Simulation summary

Q: What does r²SCAN+rVV10 with HSE06 band edges give for NaInS₂(10-14) (R-3m) on top of FeP₂(101) (Pnnm)?
A: The VBO (NaInS₂ relative to FeP₂) is -1.36 eV and the CBO (NaInS₂ relative to FeP₂) is -0.174 eV.

Task: estimate the r²SCAN+rVV10 with HSE06 band edges result for RbLaS₂(10-14) (R-3m) on top of BaTiO₃(100) (P4mm).
Answer: VBO (RbLaS₂ relative to BaTiO₃) 1.44 eV and CBO (RbLaS₂ relative to BaTiO₃) 1.58 eV

Q: What does r²SCAN+rVV10 with HSE06 band edges give for Pnma YScO3(100) on P-3m1 MgAl2C2(10-11)?
A: The VBO (YScO₃ relative to MgAl₂C₂) is -3.29 eV and the CBO (YScO₃ relative to MgAl₂C₂) is 0.484 eV.

Q: What does r²SCAN+rVV10 with HSE06 band edges give for Ge₂Sb₂Te₅(0001) (P-3m1) on top of PbF₂(111) (Fm-3m)?
A: The VBO (Ge₂Sb₂Te₅ relative to PbF₂) is 2.97 eV and the CBO (Ge₂Sb₂Te₅ relative to PbF₂) is -2.13 eV.

Q: What does r²SCAN+rVV10 with HSE06 band edges give for ZnTe(110) (F-43m) on top of InN(11-20) (P6₃mc)?
A: The VBO (ZnTe relative to InN) is 0.632 eV and the CBO (ZnTe relative to InN) is 1.98 eV.

Q: What does r²SCAN+rVV10 with HSE06 band edges give for ZnFe₂O₄(100) (Fd-3m) on top of Si(100) (Fd-3m)?
A: The VBO (ZnFe₂O₄ relative to Si) is -1.67 eV and the CBO (ZnFe₂O₄ relative to Si) is 0.105 eV.

Q: What does r²SCAN+rVV10 with HSE06 band edges give for CaMoO₄(001) (I4₁/a) on top of Y₂MoO₆(010) (C2/c)?
A: The VBO (CaMoO₄ relative to Y₂MoO₆) is -0.850 eV and the CBO (CaMoO₄ relative to Y₂MoO₆) is 0.638 eV.

Q: What does r²SCAN+rVV10 with HSE06 band edges give for InGaP₂(100) (P-4m2) [zincblende (110)] on top of BAs(110) (F-43m)?
A: The VBO (InGaP₂ relative to BAs) is -0.365 eV and the CBO (InGaP₂ relative to BAs) is -0.339 eV.

Q: What does r²SCAN+rVV10 with HSE06 band edges give for PtS(110) (P4₂/mmc) on top of PbZrO₃(011) (Pbam)?
A: The VBO (PtS relative to PbZrO₃) is 1.29 eV and the CBO (PtS relative to PbZrO₃) is -0.674 eV.

Task: estimate the r²SCAN+rVV10 with HSE06 band edges result for YNbO₄(010) (C2/c) on top of B₄C(010) (Cm).
Answer: VBO (YNbO₄ relative to B₄C) -2.79 eV and CBO (YNbO₄ relative to B₄C) -1.39 eV

Q: What does r²SCAN+rVV10 with HSE06 band edges give for Fm-3m K2PdCl6(111) on Fm-3m BaTe(100)?
A: The VBO (K₂PdCl₆ relative to BaTe) is -1.48 eV and the CBO (K₂PdCl₆ relative to BaTe) is -1.38 eV.

Q: What does r²SCAN+rVV10 with HSE06 band edges give for LiAlSi(110) (F-43m) on top of ZnSe(110) (F-43m)?
A: The VBO (LiAlSi relative to ZnSe) is 1.86 eV and the CBO (LiAlSi relative to ZnSe) is -0.0172 eV.